Calculated properties

Crystal	Space group	Case	Method	Remark	Result
tantalum pentoxide	Pmmn, #59	hafnium on the tantalum site (HfTa), x_Hf = 25%	HSEsol	doubtful	cell spin magnetic moment 0.998 μB
Bi<sub>2</sub>Sb<sub>2</sub>SeTe<sub>5</sub>	-	neutral tellurium monovacancy (VTe) (site 3 of 5) in a sheet, calculated in a cell of 20 atoms	PBEsol	doubtful	cell spin magnetic moment 0.212 μB; largest local magnetic moment (spin contribution) 0.026 μB
Na<sub>2</sub>PdC<sub>2</sub>	P-3m1, #164	rhodium on the palladium site (RhPd), site fraction 1/6	rSCAN	-	cell spin magnetic moment 1 μB; largest local magnetic moment (spin contribution) 0.674 μB
ordered Sn<sub>0.5</sub>Si<sub>0.5</sub>O<sub>2</sub>	Cmmm, #65	silver on the silicon site (AgSi), site fraction 1/4	vdW-DF-cx	doubtful: the moment doesn't fit the electron count, so bands are partly filled on this k-mesh	cell spin magnetic moment 0.815 μB; largest local magnetic moment (spin contribution) 0.242 μB
In6SbAs2P3	P31m	Pb substituting for In (next to 1 As and 3 P), 5.56% Pb	r2SCAN	doubtful	cell spin magnetic moment 0.500 μB; largest local magnetic moment (spin contribution) 0.063 μB
ordered In<sub>0.5</sub>Ga<sub>0.5</sub>Se	P-3m1, #164	zinc on the gallium site (ZnGa), -1.2% biaxial strain in the (0001) plane, 1/8 doping	LDA+U	doubtful	cell spin magnetic moment 0.001 μB; largest local magnetic moment (spin contribution) 0.000 μB
ZrTiS<sub>3</sub>Se	P3m1, #156	antimony on the sulfur site (SbS) (site 3 of 3), site fraction 1/12	r2SCAN+rVV10	doubtful	cell spin magnetic moment 0.377 μB; largest local magnetic moment (spin contribution) 0.054 μB
Lu<sub>2</sub>TaNbO<sub>8</sub>	P2, #3	neutral lutetium monovacancy (VLu) (site 1 of 2), calculated in a cell of 24 atoms	revPBE	-	cell spin magnetic moment 3.001 μB; largest local magnetic moment (spin contribution) 0.432 μB
ordered Zr<sub>0.5</sub>Hf<sub>0.5</sub>O<sub>2</sub>	P-4m2, #115	neutral zirconium monovacancy (VZr), calculated in a cell of 24 atoms	PBEsol	-	cell spin magnetic moment 4 μB; largest local magnetic moment (spin contribution) 0.615 μB
GaS	-	Pb substituting for Ga in a sheet, 1 in 18	PBEsol	doubtful: the moment doesn't fit the electron count, so bands are partly filled on this k-mesh	cell spin magnetic moment 0.500 μB; largest local magnetic moment (spin contribution) 0.055 μB
HfSnSi<sub>2</sub>O<sub>8</sub>	I-4m2, #119	boron on the silicon site (BSi) (site 1 of 2), x_B = 25%	r2SCAN	-	cell spin magnetic moment 1 μB; largest local magnetic moment (spin contribution) 0.154 μB
Heusler Co<sub>2</sub>MnGa	Fm-3m, #225	neutral antisite gallium on the cobalt sublattice (GaCo), calculated in a cell of 32 atoms	PBEsol	doubtful	cell spin magnetic moment 33.2 μB
GeSb<sub>2</sub>Se<sub>4</sub>	-	neutral antisite germanium on the antimony sublattice (GeSb) (site 2 of 2) in a sheet, calculated in a cell of 28 atoms	LDA	doubtful	cell spin magnetic moment 0.000 μB; largest local magnetic moment (spin contribution) 0.000 μB
HInO<sub>2</sub>	Pmn2<sub>1</sub>, #31	neutral interstitial fluorine (F<sub>i</sub>), calculated in a cell of 32 atoms	PBEsol	-	cell spin magnetic moment 1 μB; largest local magnetic moment (spin contribution) 0.286 μB
Sc<sub>2</sub>InN<sub>3</sub>	I4/mmm, #139	neutral scandium monovacancy (VSc), calculated in a cell of 30 atoms	AM05	doubtful: the moment doesn't fit the electron count, so bands are partly filled on this k-mesh	cell spin magnetic moment 1.772 μB; largest local magnetic moment (spin contribution) 0.178 μB
SnSi<sub>3</sub>CGe<sub>3</sub>	P1, #1	neutral silicon monovacancy (VSi) (site 3 of 3), calculated in a cell of 32 atoms	PBE	doubtful: the moment doesn't fit the electron count, so bands are partly filled on this k-mesh	cell spin magnetic moment 0.716 μB; largest local magnetic moment (spin contribution) 0.144 μB
InAlS3	P63/mmc	Sn substituting for In, 12.5% Sn	PBE	doubtful	cell spin magnetic moment 0.475 μB; largest local magnetic moment (spin contribution) 0.082 μB
KLaTi<sub>2</sub>O<sub>6</sub>	P4/mmm, #123	neutral oxygen monovacancy (VO) (site 2 of 3), calculated in a cell of 40 atoms	LDA	doubtful	cell spin magnetic moment 0.340 μB; largest local magnetic moment (spin contribution) 0.036 μB
K<sub>2</sub>TaNbO<sub>6</sub>	P4/mmm, #123	neutral native oxygen interstitial (O<sub>i</sub>), calculated in a cell of 30 atoms	LDA	-	cell spin magnetic moment 2 μB; largest local magnetic moment (spin contribution) 1.226 μB
lithium hexafluoroferrate	P-31m, #162	oxygen on the fluorine site (OF), x_O = 16.7%	PBE	-	cell spin magnetic moment 4 μB; largest local magnetic moment (spin contribution) 2.730 μB
SrMn<sub>2</sub>O<sub>4</sub>	C2/c, #15	zinc on the manganese site (ZnMn) (site 1 of 2), site fraction 1/8	r2SCAN	-	cell spin magnetic moment 3.001 μB; largest local magnetic moment (spin contribution) 3.107 μB
MgZn<sub>3</sub>S<sub>2</sub>Se<sub>2</sub>	P3m1, #156	copper on the zinc site (CuZn) (next to 4 Se), site fraction 1/12	WC	doubtful: the moment doesn't fit the electron count, so bands are partly filled on this k-mesh	cell spin magnetic moment 0.554 μB; largest local magnetic moment (spin contribution) 0.177 μB
ordered In<sub>0.5</sub>Al<sub>0.5</sub>As	P1, #1	neutral arsenic monovacancy (VAs) (site 1 of 6), calculated in a cell of 24 atoms	r2SCAN	doubtful: the moment doesn't fit the electron count, so bands are partly filled on this k-mesh	cell spin magnetic moment 0.887 μB; largest local magnetic moment (spin contribution) 0.078 μB
magnesium telluride	Cmc2<sub>1</sub>, #36	bismuth on the tellurium site (BiTe), +1.5% biaxial strain in the (10-10) plane, 1/16 doping	MS2	-	cell spin magnetic moment 1 μB; largest local magnetic moment (spin contribution) 0.417 μB
FePCl	Pmn2<sub>1</sub>, #31	sulfur on the chlorine site (SCl), x_S = 12.5%	RPBE	-	cell spin magnetic moment 1 μB; largest local magnetic moment (spin contribution) 0.606 μB
ordered W<sub>0.5</sub>Mo<sub>0.5</sub>N	P3m1, #156	manganese on the molybdenum site (MnMo), x_Mn = 11.1%	HSE06	-	cell spin magnetic moment 2.059 μB; largest local magnetic moment (spin contribution) 2.936 μB
γ-gallium selenide	-	neutral antisite gallium on the selenium sublattice (GaSe) (site 1 of 2), calculated in a cell of 52 atoms	PBE+D4	doubtful: the moment doesn't fit the electron count, so bands are partly filled on this k-mesh	cell spin magnetic moment 0.834 μB; largest local magnetic moment (spin contribution) 0.070 μB
rocksalt strontium sulfide	Fm-3m, #225	phosphorus on the sulfur site (PS), site fraction 1/27	LDA	-	cell spin magnetic moment 1 μB; largest local magnetic moment (spin contribution) 0.569 μB
Si2GeN4	P21/m	C substituting for N (site 2 of 4), 1 in 16	r2SCAN	-	cell spin magnetic moment 1 μB; largest local magnetic moment (spin contribution) 0.399 μB
tin carbide	P6<sub>3</sub>mc, #186	neutral tin monovacancy (VSn) (site 1 of 3), calculated in a cell of 36 atoms	r2SCAN	-	cell spin magnetic moment 4 μB; largest local magnetic moment (spin contribution) 0.635 μB
PbSb<sub>2</sub>O<sub>3</sub>S<sub>3</sub>	Cm, #8	neutral antimony monovacancy (VSb), calculated in a cell of 27 atoms	LDA	-	cell spin magnetic moment 1 μB; largest local magnetic moment (spin contribution) 0.248 μB
cadmium chloride	R-3m, #166	neutral chlorine monovacancy (VCl), calculated in a cell of 48 atoms	r2SCAN+D3(BJ)-ATM	-	cell spin magnetic moment 1 μB; largest local magnetic moment (spin contribution) 0.061 μB